## interfacial B in the Cu(111)/Ti-TiN(111) coincidence interface (Ti-terminated TiN), most stable interstitial site, one solute atom per 0.66 nm², matched at 4:3 surface cells, rotated by 30°, TiN strained by -2.4% and -2.4%
r2SCAN results
remark: not checked against measurements; an idealized interface, with no sites tried inside the TiN
segregation energy with respect to the interstitial solute in bulk Cu (negative if bound): -1.38 eV

## O at the Cu(111)/Mo(110) coincidence interface, most stable interstitial site, one solute atom per 1.11 nm², matched at 10:8 surface cells, rotated by 5.3°, Mo strained by 0.3% and -1.7%
r2SCAN results
remark: not checked against measurements; an idealized interface, with no sites tried inside the Mo
segregation energy with respect to the interstitial solute in bulk Cu (negative if bound): -1.61 eV